Calculated properties

α-cristobalite SiO2(101) with 4.9 single silanols per nm², reaction O-SiMe2Cl* + NH3 → O-SiMe2(NH2)* + HCl (co-reactant's ligand exchange; following O-H* + SiMe2Cl2 → O-SiMe2Cl* + HCl; the grafted Si is bonded to one O of the surface), 1.63 nm² cell
functional: transition-state theory on rev-vdW-DF2//r2SCAN+rVV10
remark: r2SCAN+rVV10 missed its lab check on barriers; a higher saddle may lie on the way; the products lie above the transition state
common logarithm of the rate coefficient in s⁻¹ for reaction from the adsorbed state at T = 300 °C: 4.1
common logarithm of the rate coefficient in s⁻¹ for reaction from the adsorbed state at T = 400 °C: 5.2

amorphous phase of In-Ga-Zn-O with 1:4:1 cation stoichiometry, Ga atom (bonded to 4 O; 3.75 Å from the defect) at an O vacancy holding one H (charge +1; as H on metal; the missing O was bonded to 1 In, 2 Ga and 1 Zn; nearest metals Ga at 1.8 Å, In at 2.3 Å, Ga at 2.8 Å, Zn at 2.9 Å and Zn at 3.2 Å)
functional: r²SCAN
remark: such values missed their lab check; a learned potential made the glass
⁷¹Ga QCC (C_Q): -5.3 MHz
electric field gradient asymmetry parameter: 0.41

2×1-reconstructed (100) face of silicon with one hydrogen atom chemisorbed on every dimer atom, band of the skeletal bend at C bonded to two C and O (mixed with the rock of CH3 bonded to C; the 3rd highest in wavenumber of 4 such; 2 modes per cell) at the reacting site after the step Si-H* + Ir(acac)3 → Si-Ir(acac)2* + Hacac, cell area 1.2 nm²
functional: r2SCAN+rVV10
remark: the product may have lower forms
harmonic vibrational frequency (intensity-weighted average): 553 cm^-1
harmonic wavenumber with deuterium substituted for hydrogen: 492 cm^-1

amorphous phase of In-Ga-Zn-O with 2:3:1 cation stoichiometry, Ga atom (bonded to 4 O; 3.38 Å from the defect) at interstitial H (charge -1; as H on metal; nearest metals Ga at 1.5 Å, Ga at 2.5 Å, Ga at 2.7 Å, In at 2.9 Å and In at 3.2 Å)
functional: r²SCAN
remark: not checked against measurements; a learned potential made the glass; usually not the lowest form at this charge; without the cell's charged background, about 0.2 eV higher per unit of positive charge; with the core hole its sign may differ
ΔEB(Ga 1s, initial state) with respect to the pristine-film Ga average: -0.17 eV
initial-state Ga 1s core-level binding energy shift relative to the same atom in the defect-free structure: -0.09 eV

dissociation of adsorbed (CH₃)₂NNH₂ into CH₃N(CH₂)NH₂* and H* on Ru(0001) bearing 1.3 2,3-dimethyl-1,3-butadiene per nm², 1.59 nm² cell, dmbd: 2,3-dimethylbutadiene
functional: rev-vdW-DF2
remark: this method missed its lab check on clean surfaces' barriers; the clean surface's cell may differ in width
ΔEa,app (covered − clean), with gas-phase reference states: 0.41 eV

amorphous phase of In-Ga-Zn-O with 1:3:6 cation stoichiometry, In atom (bonded to 6 O; to 5 O without the defect; 3.30 Å from the defect) at an O vacancy holding one H (charge -1; as H on metal; the missing O was bonded to 1 Ga and 3 Zn; nearest metals Ga at 1.8 Å, Zn at 2.0 Å, Zn at 2.0 Å, Zn at 2.6 Å and In at 3.3 Å)
functional: LAK on r2SCAN geometries
remark: such values missed their lab check, which had only other elements; a learned potential made the glass; it may ionize in a larger cell; metals trap two of the electrons, and in HSE06 such forms are almost never as stable as charge +1
¹¹⁵In nuclear quadrupole coupling constant (C_Q): -82 MHz

monoclinic ZrO₂ (P2₁/c, no. 14), niobium substitutional on zirconium, charge 0, spin 1/2, about C1 symmetry, nucleus: O with 1 Nb at 2.00 Å and 2 Zr at 2.10 to 2.15 Å, 2.0 Å from the atom with the most spin
functional: PBEsol on HSE06 geometries
¹⁷O isotropic hyperfine coupling constant: 4.14 MHz
¹⁷O anisotropic HFCC A_aniso (A∥ = A_iso + 2A_aniso): -3.16 MHz
Voronoi atomic spin population ρ: 0.026 electrons

C-type Y₂O₃, copper substitutional on yttrium, Y site with O coordination number 6 and average bond distance 2.28 Å, supercell moment 1 μB for charge +1, 2 μB for charge 0, metastable atomic arrangement for charge +1
functional: r²SCAN
remark: may be a broken-symmetry spin state; from an extrapolated curve; such values missed their lab check
Franck–Condon relaxation energy in charge state +1 after a vertical transition from charge state 0: 0.76 eV
HR factor, q = +1, starting at the q = 0 geometry: 17

initially bare ZrN(100), after adsorbing 2.4 S per nm², reaction H2S(g) → S(surface) + H2(g), 0.84 nm² cell
functional: RPBE//r2SCAN+rVV10
remark: not checked against measurements
average reaction energy from zero to this coverage: -1.06 eV

tetragonal (P42/nmc) ZrO2 with La on 12.5% of the cation sites and Mo on 6.25% of the cation sites, stress-free, one quasi-random Zr26La4Mo2O64 cell
functional: r2SCAN+rVV10
remark: the tetragonal cell is distorted, and is tetragonal only on average
cell volume per cation: 35.31 Å³

cubic CoSi (P2₁3, no. 198), B bound to the Si vacancy, B coordinated by 7 Co and 6 Si
functional: PBEsol on rescaled r2SCAN geometries
remark: not checked against measurements
vacancy trapping energy of interstitial boron neglecting zero-point energy (positive when trapping is favorable): 4.20 eV
trapping energy of interstitial boron at the vacancy (positive if trapping is favourable, including r2SCAN zero-point energy): 4.27 eV

neutral Si–N hydrolysis of Si(OH)₃-NHSiH₃ (Si3N4 cluster model) in water, 6 additional explicit water molecules, pure water, associative pathway, not the lowest one found
functional: PBE0-D3(BJ)/SMD//B3LYP-D4
remark: this method missed its lab check; ωB97M-V's Si-N barriers are far below those from measured etch rates
activation free energy at 25 °C (largest rise from the reactants or any earlier minimum): 68.0 kJ mol⁻¹

HfZrO₄ (Pc, no. 7), tungsten-vacancy pair (W_Hf–V_Zr), polar orthorhombic phase, Hf and Zr in alternate (001) planes, charge 0, atom: Zr with 6 O at 1.98 to 2.30 Å, 3.4 Å from the defect
functional: PBEsol ΔSCF on r2SCAN geometries
remark: such values missed their lab check, which had only other elements
binding-energy shift of the Zr 3d photoemission peak from its position in the defect-free material: 0.22 eV

bare α-Al2O3(0001), reaction Al* + In(CH3)3(g) → [1 In in Al's place]* + Al(CH3)3(g) at a top Al atom (originally bonded to 3 O), 1.37 nm² cell
functional: r2SCAN+rVV10
remark: not checked against measurements
conversion-step reaction energy (negative = exothermic): 3.12 eV

clean β-Si₃N₄(0001) slab, F atom (bonded to Si of the surface; F-surface Si 1.58 Å) of reacted CF4 (split into CF2 (on N) and 2 × F (on Si)), surface coverage 0.67 nm⁻²
functional: r2SCAN on r2SCAN+rVV10 geometries
remark: the surface is metastable, as it has a lower form; other products may be lower
atoms-in-molecules (AIM) charge on F in the ground state: -0.84 e
atoms-in-molecules (AIM) charge on F with the core vacancy present and its charge counted: -0.02 e
adsorbate's uptake of Bader electrons in response to core ionisation (overstates the charge transfer): 0.20

gallium zinc oxide (amorphous, 2 Ga per 1 Zn), O atom (bonded to 3 Ga; 3.97 Å from the defect) at an O vacancy (charge 0; the missing O was bonded to 2 Ga and 1 Zn; nearest metals Ga at 1.4 Å, Zn at 1.7 Å, Ga at 1.8 Å, Zn at 3.3 Å and Ga at 3.5 Å)
functional: LAK on r2SCAN geometries
remark: such values missed their lab check; a learned potential made the glass
electric quadrupole coupling constant C_Q of the O-17 nucleus: 4.66 MHz